Simulation summary

Q: What does ωB97X-D3(BJ) give for the transition state of the gas-phase protolysis Sc(Me-amd)3 + N2H4 → Sc(Me-amd)2(NH2NH) + HMe-amd (singlet path; HMe-amd: N,N'-dimethylacetamidine, Me-amd: N,N'-dimethylacetamidinate)?
A: The d(Sc–N) of the breaking bond is 2.24 angstrom, the Mayer bond index of the breaking Sc···N bond is 0.47, the d(H–N) of the breaking bond is 1.27 angstrom, the Mayer bond index of the breaking H···N bond is 0.56, the length of the forming Sc–N bond is 2.19 angstrom and the Mayer bond order of the incipient Sc···N bond is 0.81.

Q: What does ωB97X-D3(BJ) give for the pre-abstraction complex for Ta(CH3)3Cl2 + CF3 → Ta(CH2)(CH3)2Cl2 + CHF3 (gas phase) (2S+1 = 2)?
A: The relative entropy at 298 K and 1 bar (vs. separated reactants) is -142.0 J/(mol K), the Hirshfeld charge of the first reactant fragment is -0.06 e and the net spin population (α − β) on the first reactant moiety is 0.07.

Q: What does r2SCAN+rVV10 give for the reaction GaCl3(g) → GaCl2* + Cl* (dissociative adsorption; GaCl2 goes to the As atom and Cl to the Al atom) at two bonded surface atoms (bare Al and bare As) on clean AlAs(110) surface (1.36 nm² supercell)?
A: The zero-point correction to the adsorption energy of the unreacted molecule is 0.03 eV.

Q: What does RPBE//rev-vdW-DF2 give for BH2 adsorbed on Ru(10-15) precovered with 1.8 acac per nm² (1.69 nm² cell, acac: acetylacetonate) (remark: the same calculation in rev-vdW-DF2 missed its lab check on clean surfaces)?
A: The formation energy with BH3(g) and H2(g) as reference states is -2.28 eV.

Q: What does dielectric-dependent r2SCAN hybrid on r2SCAN geometries give for Hf on Si's site at the 30° Shockley partial in Si (Fd-3m) (Burgers vector 1/6⟨112⟩, line along ⟨110⟩, glide plane (111), core structure: glide set, with its core atoms paired along the line, one defect per 15.4 Å of line) (remark: the same calculation in r2SCAN missed its lab check)?
A: The segregation energy to the dislocation for charge state 0, sign chosen so that positive means attraction is 1.09 eV.

Task: estimate the RPBE//rev-vdW-DF2 result for SiH3N(CH3)2* dissociation to SiH2N(CH3)2* + H* on the CoSi2(110) surface exposing both Co and Si (remark: an adsorbed state has a lower form, perhaps behind a barrier; it probably has a faster way to split; DFT didn't follow the whole path; the reactant is unbound in this method, so this means little).
Answer: E_TS − E_IS, with the adsorbed reactant as initial state 0.07 eV

Q: What does HSE06 at r2SCAN's lattice give for a nearest-neighbor F_O–Si_Ge pair in hexagonal germanium dioxide (charge +1, C1 symmetry, local vibrational mode: the highest of 9) (remark: its lab check passed, but had no case like this; may lie within the host's longitudinal optical band)?
A: The harm. freq. is 1063 cm⁻¹.

Task: estimate the r2SCAN+rVV10 result for the reaction O-H* + O-Ta(NMe2)4* → (O)2Ta(NMe2)3* + HNMe2 (later ligand exchange; following O-H* + Ta(NMe2)5 → O-Ta(NMe2)4* + HNMe2; the grafted Ta is bonded to two O and one OH of the surface) on monoclinic HfO2(001) bearing 7.6 bridging OH per nm² (hydroxylated) (1.06 nm² supercell) (remark: not checked against measurements).
Answer: best-site reaction energy to the separated products -0.59 eV and reaction energy excluding product desorption -0.94 eV